Calculated properties

Calculations on a supported Pt3 cluster on the bare (10-10) facet of ZnO in the wurtzite (B4) structure (most stable cluster geometry obtained, surface reaction not included) with DFT (PBEsol) (remark: the same calculation in r2SCAN+rVV10 missed its lab check; rests on an intact structure that is metastable against reacting with the surface; the program warned about an electronic state; the flat form isn't level) yield a cluster binding energy per atom with respect to atoms in vacuum (> 0 if bound) of 4.37 eV.
With optB88-vdW//rev-vdW-DF2, we obtain for SiO* dissociation to O* and Si* on Si-terminated IrSi(011) (indexed with b < a < c) (remark: the same calculation in rev-vdW-DF2 missed its lab check) an energy barrier for the surface reaction from the adsorbed initial state of 1.73 eV and a transition-state level on the energy profile, with the gas-phase reactant as zero of -1.42 eV.
With optB88-vdW//rev-vdW-DF2, we obtain for atomic Cl coadsorbed with 23.2 preadsorbed B atoms per nm² on Mo(110) (simulation cell of 1.12 nm² in the surface plane) (remark: the same calculation in rev-vdW-DF2 missed its lab check on clean surfaces) an adsorption energy E<sub>ads</sub> (negative = bound) of -3.26 eV and an adsorption energy difference from the bare surface (positive if weaker) of 1.11 eV.
With rev-vdW-DF2, we obtain for the band of the bend of OH bonded to Ge (mixed with the rock of CH3 bonded to C; the higher in wavenumber of 2 such; one mode per cell) at the reacting site after the step O-H* + Hf(NEtMe)4 → O-Hf(NEtMe)3* + HNEtMe on Ge(100)-2×1 saturated with one OH and one H per dimer (OH groups aligned on one side of the row) (lateral cell size 1.3 nm²) (remark: not checked against measurements; the product may have lower forms) an I<sub>IR</sub> per cell (E ⊥ surface) of 11 km/mol.
Calculations on an O atom (bonded to 3 Ga at 1.85 to 1.92 Å) in amorphous gallium-zinc oxide (5:1 Ga:Zn) (melt-quench model no. 1, without defects) with r²SCAN with semicore states (remark: such values missed their lab check; a learned potential made the glass) yield a C_Q(¹⁷O) of 6.10 MHz.
With DFT (r2SCAN), we obtain for the Mg-vacancy pair (Mg<sub>Ga</sub>–v<sub>Ga</sub>) in monoclinic Ga<sub>2</sub>O<sub>3</sub> (in the most stable geometry along its diffusion pathway) (remark: the pair may not be bound; a rival form or path lies close; not checked against measurements) a minimum principal component of the elastic dipole tensor, charge state -4, Fermi level at the valence band maximum (positive for expansion) of 0.1 eV, an intermediate principal value of the force dipole tensor (elastic dipole, positive for dilation of the crystal) in the -4 charge state, E<sub>F</sub> at the valence band top of 10.5 eV and a largest principal value of the elastic dipole tensor in charge state -4 with the Fermi level at the VBM (positive for lattice expansion) of 14.3 eV.
With r²SCAN on HSE06 geometries, we obtain for the B-vacancy pair (B<sub>C</sub>–v<sub>C</sub>) in 4H-CSi [No. 186] (4H polytype, charge 0, spin 1/2, on the quasi-cubic site of C and the quasi-cubic site of C, about C1 symmetry, nucleus: Si with 3 C at 1.86 to 1.92 Å, 3.01 Å from the atom with the most spin) (remark: rough, as it's sensitive to the k-mesh; the isotropic part lacks core polarization) a ²⁹Si isotropic hyperfine coupling constant of -60.8 MHz and a ²⁹Si anisotropic HFCC A<sub>aniso</sub> (A∥ = A<sub>iso</sub> + 2A_aniso) of -10.0 MHz.
Calculations on gaseous AlMe3(py) (name: trimethyl(pyridine)aluminium) with binary-encounter-Bethe (BEB) theory on Hartree-Fock orbitals with an ωB97M-V threshold (remark: not checked against measurements) yield a total electron ionization (EI) cross-section maximum of 24.0 Å² and an electron energy at which the ionization cross section peaks of 72 eV.
With optB88-vdW on rev-vdW-DF2 geometries, we obtain for an ordered monolayer of the thiol C12H26S (R-SH → RS* + H*, R = dodecyl, H* on a surface anion) on clean monoclinic WO<sub>3</sub>(001) (molecules packed at 3.69 per nm², 2 to a cell) (remark: not checked against measurements; protons moved, so the layer isn't quite the equation's product) a per-molecule reaction energy ΔE<sub>r</sub> (from the uncoated surface and gaseous reactant, ΔE<sub>r</sub> < 0 favorable) of -2.33 eV.
Calculations on the band of the O-H stretch of hydrogen-bonded OH bonded to two Al (the higher in wavenumber of 2 such; one mode per cell) at the reacting site after the step O-H* + SiMe3(NMe2) → O-SiMe3* + HNMe2 on hydroxylated α-Al2O3(0001), with 15.3 bridging OH per nm² (1.4 nm² cell) with r²SCAN+rVV10 (remark: not checked against measurements; the product may have lower forms) yield an I<sub>IR</sub> per cell (E ⊥ surface) of 1.2 km/mol.
With DFT (r2SCAN), we obtain for a free-standing (111) nanofilm (thickness 1.24 nm) of Cu [No. 225] (6-atomic-layer slab, ordered H adsorption on the top side at 9 × 10¹⁴ atoms/cm², conduction along [10-1] at 300 K, site-projected within atomic spheres) a ballistic conductance fraction on the H adatoms of 0.9 %, a fraction of the ballistic conductance carried by layer 1 from the top of 15.4 %, a fraction of the ballistic conductance carried by layer 2 from the top of 16.0 %, a fraction of the ballistic conductance carried by layer 3 from the top of 17.0 %, a fraction of the ballistic conductance carried by layer 4 from the top of 17.3 % and a fraction of the ballistic conductance carried by layer 5 from the top of 16.3 %.
With rev-vdW-DF2 with HSE06 band edges, we obtain for La on Al's site in AlSb [F-43m] (with the pure elements as reservoirs) (remark: not checked against measurements) a defect formation enthalpy with the Fermi energy at midgap of 0.23 eV and a most stable charge state with the Fermi level at midgap of 0.00 e.
Calculations on an Al atom inserted into amorphous Si<sub>2</sub>N<sub>2</sub>O (in the 0 charge state, mean over the most stable site of each cell) with DFT (r2SCAN) (remark: not checked against measurements; a learned potential made the glass; charge or spin leaves the guest in some cells; the guest binds to a flaw of the glass in some cells; the glass settled further in some cells) yield a solution energy relative to bulk Al of 0.07 eV and a solution energy relative to a free Al atom of -3.52 eV.
Calculations on the reaction [C4H9O3P]H* + HfCl4 → [C4H9O3P]HfCl3* + HCl at a full inhibitor layer of butylphosphonic acid (bound by BuPO3H2 + OH* → PC4H10O3* + H2O; 5.6 per nm²), less one molecule per cell, on OH-covered Cu<sub>2</sub>O(100) (5.6 bridging OH per nm²), a model for native Cu oxide (A = 1.43 nm², P = 10 Pa) with transition-state theory on r²SCAN+rVV10 (remark: not checked against measurements; a chelated product may be lower; from a constrained structure, not a true saddle; the reference layer relaxed to a lower form; with estimated vibrations) yield a log10(net TOF / s⁻¹) at 150 °C, without competing reactions of -11.2, a log10(net TOF / s⁻¹) at 250 °C, without competing reactions of -9.1 and a log10(net TOF / s⁻¹) at 350 °C, without competing reactions of -7.6.
With r²SCAN+rVV10//rev-vdW-DF2, we obtain for PF on Si-terminated hexagonal MoSi<sub>2</sub>(10-11) (remark: the same calculation in rev-vdW-DF2 missed its lab check) a reaction energy to form it from the gases HF, PH<sub>3</sub> and H<sub>2</sub> of -1.20 eV.
With one-shot HSE06 on r²SCAN+rVV10 orbitals and geometries, we obtain for a free-standing (001) film of 6 cation layers cut from antipolar orthorhombic (Pbca) HfO2 (indexed on a 10.0 × 5.2 × 5.0 Å cell, at -1.5% biaxial strain, bare) (remark: not checked against measurements; the k-mesh can miss a band edge) an average ionization potential of the two surfaces of 7.79 eV, an E<sub>vac</sub> − E<sub>CBM</sub> averaged over both faces of 2.51 eV and a calculated band gap (counting any surface states) of 5.3 eV.